DFT results

hybrid DFT (HSE06) predicts that the As_O defect in m-ZrO₂ (charge 0, spin 1/2, on the O site with 3 Zr at a mean 2.09 Å, about C1 symmetry, nucleus: Zr with 6 O at 2.07 to 2.29 Å and 1 As at 2.53 Å, 2.53 Å from the atom with the most spin) (remark: this charge is never the stable one; the isotropic part is numerically unsure by about 3 MHz; the isotropic part lacks core polarization) has a zirconium-91 principal hyperfine coupling (smallest in magnitude) of -42.7 MHz, a ⁹¹Zr principal hyperfine coupling constant of intermediate magnitude of -45.2 MHz and a ⁹¹Zr principal hyperfine coupling constant of largest magnitude of -69.8 MHz.
optB88-vdW//r2SCAN+rVV10 predicts that tricarbonyl(trimethylenemethane)ruthenium adsorbed on a full inhibitor layer of hexafluoroacetylacetone (enol) (bound by Hhfac + NH2* → C5HO2F6* + NH3; 1.7 per nm²) on amorphous Si₃N₄ with 4.3×10¹⁴ cm⁻² NH₂ and 4.3×10¹⁴ cm⁻² NH (1.16 nm² supercell) (remark: not checked against measurements; one patch of a glass that a learned potential made; the slab has a lower form) has a molecular adsorption energy (negative if bound) of -0.69 eV.
ωB97M-V//ωB97X-D3(BJ) predicts that the gas-phase ion-pair formation e⁻ + GaF3(NCMe) → GaF3⁻ + MeCN⁺ + e⁻ (NCMe: acetonitrile) (remark: not checked against measurements) has a thermochemical threshold E_th(0 K) of 11.17 eV.
r2SCAN+rVV10 predicts that Ni_5/m-HfO₂(1̄11) (clean surface) (lowest-energy 3D or upright configuration) (remark: the program warned about an electronic state) has a minimum Ni-Ni interatomic distance in the cluster of 2.26 Å, a shortest bond length to surface O of 1.87 Å, a cluster net charge from Bader analysis of 0.32 e, a sum of the Hirshfeld spin moments of the cluster atoms of 2.4 μ_B and a cluster/support interaction energy with the isolated cluster kept at its adsorbed geometry (positive for attraction) of 5.80 eV.
hybrid DFT (HSE06) gives the As_O defect in zincite (ZnO) (charge 0, spin 1/2, about Cs symmetry, nucleus: O with 4 Zn at 1.97 to 1.98 Å, 3.21 Å from the atom with the most spin) a spin-up minus spin-down p occupation in the atom's PAW sphere of 0.048 electrons.
hybrid DFT (HSE06) gives Cl on O's site in amorphous In-Ga-Zn oxide (In:Ga:Zn = 1:2:1) (at an O site originally bonded to Zn at 1.99 Å, In at 2.16 Å, Ga at 2.18 Å, In at 2.23 Å) (remark: a learned potential made the glass; not checked against measurements; one site in one model) a reaction energy for filling the oxygen vacancy with ½Cl₂ (charge state 0 → +1, Fermi level at the CBM, negative if favorable) of -1.55 eV and a reaction energy for filling the oxygen vacancy with ½Cl₂ (charge state +2 → +1, Fermi level at the CBM, negative if favorable) of -2.34 eV.
DFT (r2SCAN) predicts that interstitial O in a non-crystalline In-Ga-Zn mixed oxide (In:Ga:Zn = 1:3:2 by moles of metal) (at a site where it rests at charge 0 as a peroxide ion, with O bonded to Zn at 2.06 Å, In at 2.16 Å, Zn at 2.17 Å, and O bonded to Zn at 1.94 Å, Zn at 1.99 Å) (remark: a learned potential made the glass; not checked against measurements, and a related check on crystals missed; a single hole may be bound too weakly; one site in one model) has an acceptor level (0/1-) below E_c of 1.14 eV, a double acceptor level (1-/2-) below E_c of 1.05 eV, an acceptor level (0/1-) above E_v of 0.48 eV and a double acceptor level (1-/2-) above E_v of 0.57 eV.
transition-state theory on RPBE//r2SCAN+rVV10 predicts that the etch step (*Si)SiF3 + HF(g) → *SiH + SiF4(g) (HF breaking the last Si-Si back bond; once the site has reacted with 2 HF) on H-terminated Si(110) (one H per surface Si atom) (1.25 nm² surface cell) (remark: r2SCAN+rVV10 missed its lab check on barriers) has a log10 of the rate of passage through the TS in s⁻¹ per free site from the gas-phase reactant at 1 Torr and 25 °C of -26.5, a log10 of the rate of passage through the TS in s⁻¹ per free site from the gas-phase reactant at 1 Torr and 250 °C of -14.1 and a log10 of the rate of passage through the TS in s⁻¹ per free site from the gas-phase reactant at 1 Torr and 600 °C of -7.4.
r2SCAN with a full core hole gives an O atom (neighbours Ga at 1.90 Å (which has 4 O), In at 2.18 Å (5 O), In at 2.23 Å (6 O), In at 2.56 Å (6 O)) in amorphous InGaZnO4 (defect-free, quenched sample 5, 1 eV broadening, energy scale calibrated to ZnO's measured peak) (remark: not checked against measurements; a learned potential made the glass) an absolute height of the 1st of 2 peaks in the oxygen K-edge absorption spectrum of 1.31 Mb and a maximum cross-section σ_max of O K-edge absorption peak 2 of 2 of 0.71 Mb.
hybrid DFT (HSE06) predicts that the (v_O + v_O) complex in hexagonal La₂O₃ [P3̄m1] (charge +1, spin 1/2, on the O site with 6 La at a mean 2.73 Å and the O site with 4 La at a mean 2.39 Å, about Cs symmetry, nucleus: O with 6 La at 2.59 to 2.82 Å, 2.59 Å from the atom with the most spin) has a spin-up minus spin-down p occupation in the atom's PAW sphere of 0.005 electrons.
DFT (r2SCAN) gives O trapped at a vacancy of Ni in AlNi₃ [Pm3̄m] (oxygen with 4 Ni in its first coordination shell) (remark: run without spin, though r2SCAN would give the crystal moments) a shortest O-Ni interatomic distance of 1.93 Å and an off-center displacement of O from the vacancy at the nearest ideal Ni site of 1.01 Å.
PBEsol + Boltzmann transport with a constant mean free path predicts that V₃GeC [Cmcm] (crystal structure from r2SCAN, cell edges a, c, b in order of increasing length) (remark: the same calculation in r2SCAN missed its lab check; so anisotropic that a polycrystal's value can lie far from the mean) has an ordinary R_H (B ∥ a, B → 0, 295 K) of -0.753 ×10⁻¹⁰ m³/C, an ordinary R_H (B ∥ b, B → 0, 295 K) of -0.702 ×10⁻¹⁰ m³/C, a low-field ordinary Hall coeff. (295 K, B ∥ c, n-type negative) of -7.58 ×10⁻¹⁰ m³/C and an ordinary ⟨R_H⟩ (295 K, B → 0, orientation average) of -3.01 ×10⁻¹⁰ m³/C.
scalar-relativistic PBE0 gives the isolated neutral Na–Ni diatomic system (lowest-energy electronic solution found, vs. two non-interacting atoms) (remark: not checked against measurements) a pair interaction energy at an interatomic distance of 1.6 Å of 2.710 eV, a pair interaction energy at an interatomic distance of 1.8 Å of 0.631 eV, a pair interaction energy at an interatomic distance of 2 Å of -0.537 eV and a pair interaction energy at an interatomic distance of 2.2 Å of -1.108 eV.
HSE06 on r2SCAN+rVV10 geometries predicts that a SrTiO₃–BaTiO₃ perovskite superlattice with (001) orientation (1 and 1 cation planes in turn, stress-free, space group Cm) (remark: not checked against measurements) has a calculated band gap of 3.6 eV.
RPBE on r2SCAN geometries gives dissolved Sn in TiSi₂ [Fddd] (rich conditions defined by equilibrium with the elemental solids or by vacancy formation energies falling to zero, other intermetallic or compound phases disregarded) (remark: not checked against measurements) an equilibrium E_a for interstitial diffusion from the ground-state site, Ti-rich of 4.58 eV and an equilibrium E_a for interstitial diffusion from the ground-state site, Si-rich of 3.81 eV.
DFT-LDA predicts that polar orthorhombic (Pca21) ZrO2 with Y on 9.38% of the cation sites and V on 9.38% of the cation sites (stress-free, one quasi-random Zr26Y3V3O64 cell, single domain, axis 1 the long one and 3 along the polarization as counted from fluorite) (remark: not checked against measurements; functionals disagree widely) has a piezoelectric coefficient e33 of -1.02 C m⁻².
r2SCAN+rVV10 predicts that the reaction N2H4 → NH2* + NH2* (dissociative adsorption) on bare W(110) (1.13 nm² cell) (remark: not checked against measurements) has an adsorption energy of the reactant before it reacts (negative values mean binding) of -2.04 eV, an E_rxn (product vs. separated reactants) of -4.34 eV and a reaction energy at the most stable site found, from separated reactants to product of -4.93 eV.
DFT (r2SCAN) gives an additional H atom in a-Ta₂N (single cell, lowest-energy site, Ta neighbors at 1.98, 2.00 and 2.00 Å) (remark: a learned potential made the glass) a Bader charge on H of -0.56 e, an approx. partial volume V_H of 0.8 Å³ and a maximum host-atom displacement (Ta atom) of 0.08 Å.
ωB97X-D3(BJ) predicts that gaseous GeCl3N(CH3)2 has an electric dipole moment of 2.66 D.
HISS predicts that N on Ge's site in diamond-cubic Ge [Fd-3m] (net spin 1 μB at charge 0 and 0 μB at charge -1, in a metastable form at charge 0) (remark: such values missed their lab check) has a reorganisation energy λ for q = 0, starting at the q = -1 equilibrium geometry of 0.39 eV, a Huang–Rhys factor for lattice relaxation after the charge-state change -1 → 0, evaluated in charge state 0 of 24, an effective phonon frequency ħΩ for charge state 0 in the 0/-1 configuration coordinate diagram of 16 meV, a reorganisation energy λ for q = -1, starting at the q = 0 equilibrium geometry of 0.33 eV, a Huang–Rhys factor for lattice relaxation after the charge-state change 0 → -1, evaluated in charge state -1 of 21 and an effective phonon frequency ħΩ for charge state -1 in the 0/-1 configuration coordinate diagram of 16 meV.
ωB97M-V//ωB97X-D3(BJ) predicts that gaseous TaHCp2 has a ground-state spin multiplicity (2S+1) of 3.
scalar-relativistic r2SCAN predicts that an isolated pair of neutral B and Cs atoms (lowest electronic state found, spin-unrestricted) has a twice the total spin projection (2S_z) at 2.2 Å of 2 and a twice the total spin projection (2S_z) at 2.4 Å of 2.
TASK on r2SCAN geometries gives GaAs (F-43m) with Si replacing 1.56% of the Ga atoms (3.4×10²⁰ cm⁻³) (regularly spaced neutral dopants, constrained to the pristine r2SCAN cell, no SO coupling) (remark: not checked against measurements) a M_rms·V_cell for dopant scattering of electrons (q = 0.96 Å⁻¹, states 0.43 eV from E_c) of 110 eV Å³.
rev-vdW-DF2 predicts that CH₃N(CH)CHCHN(CH₂)CH₂ on δ-Ni₂Si(100), Ni-terminated, in the b < a < c axis setting has a q_ads (Bader) of -0.32 e, a ΔΦ_ads at an area of 1.05 nm² per adsorbate of -1.23 eV and a highest harmonic vibrational frequency of the adsorbate of 3098 cm^-1.